DFT results

formula  symmetry  system  theory  remark  result
Ge(100)-(2×1), with one H on each dimer atom, after adsorbing 0.8 HF per nm²  -  1.28 nm² cell  HSE06//r2SCAN+rVV10  a rebuilt layer, which a real surface needn't reach; r2SCAN+rVV10 missed its lab check on level shifts  shift of the vacuum level from the unmodified surface, relative to the potential deep in the slab 0.31 eV
aminated monoclinic HfO2(001), with 3.8 bridging NH2 and 3.8 bridging OH per nm², then modified (NH2 replaced by Br: 2.8 per nm²)  -  recoil ejection of Br from the surface, single trajectory, Br bonded to 2 Hf atoms of the slab and 0.15 Å lower than the highest atom, given 5.984 eV of kinetic energy along the outward normal, 1.06 nm² supercell, T = 0 K  r2SCAN molecular dynamics  -  height gained by the bromine atom after 14.8 fs 0.55 angstrom; height gained by the bromine atom after 28.3 fs 1.02 angstrom; height gained by the bromine atom after 43.3 fs 1.51 angstrom; height gained by the bromine atom after 61.3 fs 2.04 angstrom; height gained by the bromine atom after 79.3 fs 2.53 angstrom; height gained by the bromine atom after 98.8 fs 3.03 angstrom
rhombohedral LaAlO3  -  Mg_Al–Ca_La center, lowest-energy configuration for each charge state  HSE06 hybrid DFT  rough, as the host's stress is far from linear; the pair may not be bound; it may have changed its form; not checked against measurements  Fermi level above E_V at which the stable charge state changes between 0 and -2, for the lowest-energy defect orientation at +1% strain under uniaxial stress along [100] 0.682 eV
TiTaN2  I41/amd, no. 141  Fe_i, ordered alloy  r2SCAN meta-GGA  not checked against measurements  solution energy of Fe relative to bulk Fe 5.88 eV